{"formula": "TaAlO₄", "sg": "P-4m2, no. 115", "xc": "GW (G₀W₀@PBE)", "computed Eg^dir [eV]": 4.537}